DFT results

formula, system, theory, remark, chemical shift ΔEb of the fluorine 1s binding energy relative to fluorine bonded to carbon in CF2 vapour [eV]
a-HfO2 functionalized with OH at 6.7 groups/nm², "F atom (in CHF2; bonded to C) of reacted CF2 (turned into CHF2 (with H from the slab, on Hf and O)), coverage 0.84 per nm²", HSE06 ΔSCF on r2SCAN+rVV10 geometries, "not checked against measurements; one small patch, and a learned potential made the glass; other products may be lower", -3.99